DFT results

- α-cristobalite SiO$_{2}$(101) with a single-silanol density of 4.9 nm⁻², band of the Si-O stretch of OH bonded to Si (mixed with the bend of OH bonded to Si; motion of the slab's own bonds; the higher in wavenumber of 2 such; 2 modes per cell) at the reacting site after the step Hf-O-H* + SiMe3(NMe2) → Hf-O-SiMe3* + HNMe2 (earlier: HfCl4 binds at O-H and loses Cl as HCl, then H2O replaces the grafted group's Cl with OH, releasing HCl (three times)), in-plane cell area of 1.6 nm²: PBEsol (remark: such values missed their lab check in r2SCAN+rVV10; another conformer than in r2SCAN+rVV10; the product may have lower forms) harmonic wavenumber (intensity-weighted mean) 963 cm-1
- gas-phase dissociative ionization CuF(hfac) + e⁻ → CuF + hfac⁺ (rearranged) + 2 e⁻, hfac: hexafluoroacetylacetonato: r2SCAN-D4//ωB97X-D3(BJ) (remark: not checked against measurements) thermochemical threshold energy at 0 K 13.77 eV
- H-covered Ir(111) at a coverage of 15.7 H atoms/nm², starting from the clean surface, removal of one surface atom as IrH(g), surface area of 0.76 nm² per cell: rev-vdW-DF2//r2SCAN+rVV10 (remark: not checked against measurements; an upper bound) removal energy (at the easiest site found, with any ligands taken from the surface) 8.31 eV
- F-terminated amorphous HfO$_{2}$ (6.7 F nm⁻²), surface Hf atom (bonded to 3 O and 3 F, and to N of the adsorbate; 2.7 Å below the adsorbate-free surface's top heavy atom) beside intact adsorbed HNMe2, adsorbed at an areal density of 0.84/nm²: PBEsol ΔSCF on r2SCAN+rVV10 geometries (remark: its lab check passed, but had no case like this; one small patch, and a learned potential made the glass; the surface is metastable, as it has a lower form; its calibration, in a metal, may not carry over; a bond of the surface opens; less sure for a transition metal in a compound) core-level Hf 4f7/2 binding energy (from the vacuum level of the adsorbate-free surface, calibrated to one measured line) 22.08 eV
- Ag diffusion along the (10$\bar{1}$2)[1$\bar{2}$10] symmetric tilt grain boundary in hcp Ru: r2SCAN (remark: this method missed its lab check) energy of the substitutional Ag above the most stable state of Ag there 0.00 eV, energy of the pair of substitutional Ag and a vacancy on Ru sites above the most stable state of Ag there 1.02 eV
- the product complex of the gas-phase protolysis Ti(N(CH3)2)2Cl2 + HI → Ti(N(CH3)2)Cl2I + HN(CH3)2, singlet: ωB97M-V//ωB97X-D3(BJ) (remark: not checked against measurements) enthalpy at 298 K relative to the separated reactants -110.5 kJ/mol
- isolated slab with 6 metal-atom layers built from bulk P42/nmc ZrO$_{2}$ in the (101) orientation, indexed on a 3.6 × 3.6 × 5.2 Å cell, with 2 H2O taken up on each face, doped with 2 Y for Zr and 1 O vacancy per 45 Å² cell, dopants in the outermost cation layer: r2SCAN+rVV10 (remark: not checked against measurements; sensitive to the arrangement of H) change on doping in the vacuum-level step (face near the dopants minus far face) -1.20 eV
- amorphous phase of InGaZnO$_{4}$ (3 K/ps quench), O atom (bonded to 1 In, 1 Ga and 2 Zn; to 2 In, 1 Ga and 1 Zn without the defect; 3.65 Å from the defect) at an O vacancy (charge +2; the missing O was bonded to 2 In and 1 Ga; nearest metals In at 2.0 Å, Ga at 2.1 Å, Ga at 2.5 Å, In at 2.7 Å and Ga at 3.3 Å): r2SCAN (remark: not checked against measurements; a learned potential made the glass; without the cell's charged background, about 0.2 eV higher per unit of positive charge; with the core hole its sign may differ) initial-state O 1s binding-energy shift (relative to its element's mean in the defect-free film) 0.09 eV, initial-state O 1s binding-energy shift (relative to the same atom without the defect) -0.07 eV
- TaSi2 [P6222], Rh on Ta's site, rich limits set by the pure elements or spontaneous vacancies, ignoring other compounds: RPBE on r2SCAN geometries (remark: not checked against measurements) solution energy (Ta-rich, Rh from bulk Rh) 0.89 eV, solution energy (Si-rich, Rh from bulk Rh) -0.44 eV
- intragranular diffusion of Mg in bulk Mo: r2SCAN (remark: this method missed its lab check) migration barrier of the pair of substitutional Mg and a vacancy on Mo sites 1.40 eV
- O vacancy with added NH near the interface of HfO2/SiO2 on Si(001), depth 0.1 Å into a-SiO$_{2}$ above interface 1, the upper Si(001) face: HISS (remark: one site in one model; not checked against measurements) binding energy (positive if bound) relative to a free NH radical (charge 0 before and after) 5.36 eV, binding energy (positive if bound) relative to a free NH radical (Fermi level at the VBM of Si) 5.36 eV, binding energy (positive if bound) relative to a free NH radical (Fermi level at mid-gap of Si) 5.36 eV, binding energy (positive if bound) relative to a free NH radical (Fermi level at the CBM of Si) 5.36 eV
- clean InP(001)-2×4 with mixed dimers, reaction Si2H6(g) → SiH3* + SiH3* (dissociative adsorption; SiH3 goes to the P atom and SiH3 to the In atom) at the two atoms of one dimer (bare In and bare P), 2.77 nm² cell: HSE06-D3(BJ)//r2SCAN+rVV10 (remark: r2SCAN+rVV10 missed its lab check on barriers; the path's product lies well above the lowest) reverse barrier 0.61 eV
- otherwise uncovered (11$\bar{2}$0) surface of InN, reaction H* + H* → H2(g) (recombinative desorption) at two bonded surface atoms (In-H and N-H), A = 1.40 nm² per surface cell: ωB97M-V//r2SCAN+rVV10 (remark: not checked against measurements) reaction energy (to the separated products) 1.58 eV, reaction energy (to the adsorbed products, before desorption) 1.42 eV, desorption energy of the gaseous product 0.16 eV
- interstitial H near the interface of amorphous HfO2 on amorphous SiO2, 3.4 Å into the amorphous SiO2 from interface 1, bonded to 1 O at charge +1, bonded to 1 Si at charge -1: HSE06 (remark: one site in one model) net spin moment (charge state -1) 0.00 μB, length of the H atom's shortest bond, to Si (charge state -1) 1.458 Å, intrinsic atomic orbital (IAO) charge of the H atom (charge state -1) -0.21 e
- clean Ge(100) surface with the p(2×2) buckled-dimer reconstruction, one impact of a neutral 15 eV Ar atom, 0° off normal, aimed 0.1 Å from the uppermost Ge, initial line of flight 0.10 Å from top Ge and 1.87 Å from Ge at depth 1.6 Å, T$_{sub}$ = 0 K: PBEsol on r2SCAN geometries (remark: not checked against measurements; the slab is thin for this impact; not converged with the k-mesh; one trajectory, not a mean) lasting energy change (of the relaxed slab and whatever left it, at rest, over the untouched slab and the free projectile) 4.29 eV
- single Hf atom on freestanding monolayer 1H-WSe$_{2}$ with an O_Se substitutional defect in the upper face: HSE06+rVV10 on r2SCAN+rVV10 geometries (remark: the same calculation in r2SCAN+rVV10 missed its lab check; a lower state that displaces an atom of the sheet isn't counted) binding energy (at its deepest site, against the free atom, positive if bound) 3.87 eV, energy relative to an adatom on the pristine sheet (at its deepest site) -2.23 eV
- aqueous conversion of [Ru(C6H5O7)(H2O)3]⁻ (octahedral, singlet, ligand bound by 1 alcohol OH and 2 carboxyl O, protonated at coordinated alcohol O) to [Ru(C6H5O7)(H2O)4]⁻ (octahedral, singlet, ligand bound by 1 alcohol OH and 1 carboxyl O, protonated at coordinated alcohol O), balanced by liquid water; ligand, in any protonation state: citrate: ωB97M-V/SMD//B3LYP-D4 with no outer waters (remark: not checked against measurements) standard Gibbs energy change at 25 °C 35.8 kJ/mol
- layered hexagonal (held flat) AlN with Zr on 6.25% of the cation sites and compensating vacancies on 2.08% of the cation sites, clamped to the wurtzite phase's (0001) plane at 0% biaxial strain, one quasi-random Al44Zr3N48 cell: HSE06 on r2SCAN+rVV10 geometries (remark: not checked against measurements) energy relative to the wurtzite film 322.6 meV per formula unit
- Al$_{0.75}$Sc$_{0.25}$N (wurtzite), O content 6.25% of anion sites, compensating cation vacancies 2.08% of cation sites, (0001)-oriented film at 0% biaxial strain, single Al$_{35}$Sc$_{12}$N$_{45}$O$_{3}$ special quasirandom structure, lowest unconstrained polarization-switching path found for 48 formula units: LDA (remark: not checked against measurements) switching barrier 71.4 meV per formula unit
- B1 P1 [F$\bar{4}$3m], Ga_B at the (111) CTB, rotational twin, charge state 0: r2SCAN (VASP) (remark: not checked against measurements; no larger than its uncertainty) change in the fault energy per 1% of sites (of the B sites, estimated for a dilute random solution) -0.1 mJ/m²
- interstitial hydrogen close to the interface between pseudomorphic Al$_{0.5}$Ga$_{0.5}$N and GaN(0001), 2.7 Å inside GaN from interface 1, where its (0001) Ga face meets Al$_{0.5}$Ga$_{0.5}$N, bonds to 1 N in charge state +1 and to 3 Ga in charge state -1: TASK (remark: one site in one model; its depth differs with its charge; the same calculation in HSE06 missed its lab check) effective correlation energy U (charge 0) -1.97 eV
- Ru1 Ti1 [Pm$\bar{3}$m], vacancy-mediated Nb diffusion, replacing titanium, with a titanium-site vacancy as its partner: optB86b-vdW on r2SCAN geometries (remark: not checked against measurements; activation energies built on it missed their lab check) migration barrier (in all three dimensions) 2.96 eV, top of the highest hop in which the guest moves (above the lowest guest-vacancy pair) 2.96 eV
- CH$_{2}$CHC* → CHCHC* + H* on Rh(100): rev-vdW-DF2 C-H distance in the transition state (breaking bond) 1.55 Å, magnitude of the transition state's imaginary frequency (rigid slab) 793 cm-1, net Bader charge on the adsorbate in the transition state -0.39 e, zero-point correction to the forward barrier -0.14 eV
- Si2N2O [Cmc21], B on Si's site next to O on N's site, charge +1, spin 1/2, about C1 symmetry, nucleus: B with 1 O at 1.35 Å and 2 N at 1.44 to 1.55 Å, part of the defect, 1.55 Å from the atom with the most spin: r2SCAN on HSE06 geometries (remark: in a test radical the isotropic part was over 25% off the all-electron value) isotropic ¹¹B hyperfine coupling a -21.5 MHz, axial ¹¹B hyperfine coupling b (A∥ = a + 2b) 2.28 MHz
- otherwise bare Si(001)-(2×1), reaction Al(CH3)2* → AlCH3* + CH3* (decomposition of an adsorbed fragment; the group's CH3 moves to a surface Si atom that is three or more bonds from its site, and its Al atom bonds to a surface Si atom that is two bonds from its site) at the two atoms of one dimer (Si-Al(CH3)2 and Si-CH3), A = 2.36 nm² per surface cell: r2SCAN+rVV10 (remark: the reference surface relaxed to a lower form) zero-point correction to the activation barrier -0.01 eV
- corundum (Al$_{2}$O$_{3}$), Mg$_{\mathrm{Al}}$-N$_{\mathrm{O}}$ associate, charge +2, C1 symmetry, atom: the defect's Mg, with 5 O and 1 N as neighbours: r2SCAN single-atom (Einstein) wavenumber (stiffest axis, with all other atoms held) 534 cm-1, single-atom (Einstein) wavenumber (middle axis, with all other atoms held) 389 cm-1, single-atom (Einstein) wavenumber (softest axis, with all other atoms held) 379 cm-1
- clean InSb(110), reaction As4(g) → As4* (adsorption of a growth species), 1.80 nm² cell: RPBE//r2SCAN+rVV10 (remark: not checked against measurements) adsorption energy (negative if bound) 0.11 eV
- Si3 Ti5 [P6$_{3}$/mcm], S$_{\mathrm{i}}$ diffusion: r2SCAN (remark: not checked against measurements; a lower path may have been missed) migration barrier for diffusion in three dimensions (without zero-point energy) 6.28 eV, migration barrier for diffusion in three dimensions (with zero-point energy) 6.26 eV
- amorphous Si$_{3}$N$_{4}$ terminated with 4.3 F atoms and 4.3 NH groups per nm², etch step (*N)SiF3 + ClF3(g) → *N(ClF2) + SiF4(g) (ClF3 breaking the last Si-N back bond; once the site has reacted with 2 HF), four-coordinate Si site, Si-F = 1.57/1.58/1.58 Å and Si-N = 1.67 Å in the initial state, 1.67 Å bond dissociates, 1.16 nm² periodic cell: HSE06-D3(BJ)//r2SCAN+rVV10 (remark: one patch of a glass that a learned potential made; one site of one small amorphous model; the surface is metastable, as it has a lower form) calculated gap of the thin slab with its surface states (before the step) 5.07 eV, highest occupied level of the slab (before the step, relative to vacuum) -6.88 eV, lowest unoccupied level of the slab (before the step, relative to vacuum) -1.81 eV
- amorphous In-Ga oxide (In:Ga = 1:5), In atom (bonded to 5 O; 3.20 Å from the defect) at interstitial H (charge -1; as H on metal; nearest metals In at 1.8 Å, In at 2.0 Å, Ga at 2.8 Å, Ga at 2.8 Å and In at 3.2 Å): HSE06 on r2SCAN geometries (remark: such values missed their lab check, which had only other elements; a learned potential made the glass; usually not the lowest form at this charge; includes a lasting rearrangement of the glass) quadrupole coupling C_Q of ¹¹⁵In -278 MHz
- wurtzite GaN with Li on 2.08% of the cation sites and Ti on 4.17% of the cation sites, stress-free, one quasi-random Ga45Ti2LiN48 cell, uniform polarization reversal through the layered hexagonal structure: HSE06 on r2SCAN+rVV10 geometries calculated band gap (at the transition state) 2.76 eV
- aqueous-phase rupture of the Ge–O linkage in Ge(OH)$_{2}$F-OSiH$_{3}$, a cluster mimicking the oxide on SiGe, by the OH⁻ anion, with 3 extra explicit water molecules and 1 M etchant, via an associative route other than the lowest route identified: PBE0-D3(BJ)/SMD//B3LYP-D4 (remark: this method missed its lab check) Gibbs energy barrier at 25 °C (largest rise from the reactants or any minimum reached first) 43.8 kJ/mol